| formula | symmetry | system | method | remark | result | experiment |
|---|---|---|---|---|---|---|
| Sn2P2Se6 (tin selenohypodiphosphate) | P2_1/c | - | r²SCAN+rVV10 | - | effective hole mass mh* along the direction of largest mass 2.80 m0; energy separation to the next band at the valence band maximum 0.25 eV; smallest energy separation to the next band among states near the valence band maximum 0.00 eV; energy separation between the VBM and the opposite-spin valence band edge 0.00 eV | - |
| ZrMo2O8 (zirconium molybdate) | P-3m1 | - | rev-vdW-DF2 | - | formation energy from the elements -2.5 eV per atom | - |
| GaRbSe3 | P2_1/c | - | r²SCAN+rVV10 | - | degree of elongation of the equilibrium particle shape 2.47; flatness of the equilibrium crystal habit 1.11; area fraction of the dominant facet family in the Wulff shape 44 %; Wulff-averaged surface energy 0.24 J/m^2; formation energy ΔEf for a 5 nm crystallite -0.822 eV per atom; Wulff crystal sphericity 0.822 | - |
| SnHf3O8 | P2 | - | HSE06 with spin-orbit coupling where it matters, at 300 K | - | electron density-of-states effective mass (HSE06) 1.08 m0 | - |
| Al4Mn3La12Se28 | P1 | - | DFT-r2SCAN | - | V/N 27 Å³/atom | - |
| AgGa5O8 | F-43m | - | r²SCAN+rVV10 | - | shear modulus μ 41 GPa; elastic modulus 115 GPa | - |
| Ba2O5S | P2_1/c | - | the study of doping limits (r²SCAN, against HSE06's band edges) | - | p-type pinning level E_pin − E_VBM 0.54 eV | - |
| LiGaS2 (lithium gallium sulfide) | I-42d | - | r²SCAN+rVV10 | - | bulk modulus K 50 GPa | - |
| monoclinic Cu2SiS3 | - | Rh at the Si position | the study of a defect (r²SCAN, against HSE06's band edges) | - | formation energy of the defect with the Fermi level at mid-gap, under growth conditions that favour it 2.59 eV | - |
| normal spinel cobalt gallate | - | - | r²SCANh | - | largest local moment 2.50 μB; volume magnetization μ0M 0.00 T; energy of the lowest non-ferromagnetic order relative to the ferromagnetic state -10 meV per magnetic atom | - |
| Al5Mn | P-62m | - | DFT-r2SCAN | - | average formation energy E_f for a vacancy set 0.90 eV | - |
| CoV2Se4 | C2/m | - | DFT-PBEsol | - | magnetic moment 0.0 μB per atom | - |
| CoPrGe | P4/nmm | - | DFT-r2SCAN | - | bulk modulus K 73 GPa | - |
| Ga3CuPr2 | P3m1 | (0001) surface | DFT-r2SCAN | - | surface energy σ 1.2 J/m^2 | - |
| TlTaTi2 | P4/mmm | - | DFT-r2SCAN | - | bulk modulus K 120 GPa | - |
| CoTbSi | P4/nmm | - | DFT-r2SCAN | 4f moments left out | magnetic moment 0.0 μB per atom | - |
| MgGa2O4 | P4122 | (110) surface | DFT-r2SCAN | - | ionization potential (IP) 6.6 eV | - |
| Cd5TeS4 | P3m1 | - | r²SCAN+rVV10 | - | formation energy from the elements -0.7 eV per atom | - |
| LiGaO2 (lithium gallium oxide) | Pna2_1 | - | r²SCAN+rVV10 | - | density 4.25 g/cm^3; energy above the convex hull of competing phases -75 meV atom⁻¹; cohesion energy 4.84 eV per atom | density 4.17 g/cm³ (orthorhombic, single crystal) |
| Rh4HoSi2 | Pnma | (011) surface | DFT-r2SCAN | - | surface energy σ 2.0 J/m^2 | - |
| LiPbI3 (lithium lead iodide) | P2_1/m | - | DFT-r2SCAN | - | bulk modulus K 11 GPa | - |
| RhNiGe | Pnma | - | DFT-r2SCAN | - | density 10.13 g/cm^3; energy above the convex hull of competing phases -22 meV atom⁻¹; cohesion energy 5.08 eV per atom; electronic density of states at the Fermi level N(EF) 0.67 per eV per atom | - |
| ZnHg2MgTe4 | I-4 | - | r²SCAN+rVV10 | - | magnetic moment 0.0 μB per atom | - |
| ZnAg2SiTeS3 | Cm | (110) surface | HSE06, as a correction to r²SCAN+rVV10 | from the mean of two faces 0.7 eV apart; about 0.6 eV more on a face of like energy | ionisation potential at the HSE06 level 5.64 eV; HSE06 electron affinity 4.02 eV | - |